SiC (space group P6_3mc, no. 186), substitutional V on the Si site at the (6,2) double Shockley stacking fault on the (0001) plane, 4H polytype, Zhdanov numbers counted towards the Si face, charge +1, relative to its cubic site in the bulk on the polar fault's lower-energy side
functional: PBEsol on rescaled r2SCAN geometries (VASP)
remark: not checked against measurements; uncertain by about 0.01 eV from the potential step across the fault
site energy at 0.9 Å from the fault center toward the anion face (cubic stacking): 0.058 eV
relative energy of the site with local cubic stacking 1.6 Å from the fault midplane on the cation-face side: 0.117 eV
site energy at 3.5 Å from the fault center toward the anion face (cubic stacking): 0.017 eV

Si (space group Fd-3m, no. 227), Tl_Si at the (111) extrinsic stacking fault, charge -1, relative to its site in the bulk
functional: PBEsol on rescaled r2SCAN geometries (VASP)
remark: not checked against measurements
relative energy of the site with local cubic stacking at a distance of 1.2 Å from the middle of the fault: -0.021 eV
relative energy of the site with local hexagonal stacking at a distance of 2.0 Å from the middle of the fault: -0.077 eV
relative energy of the site with local hexagonal stacking at a distance of 4.3 Å from the middle of the fault: -0.081 eV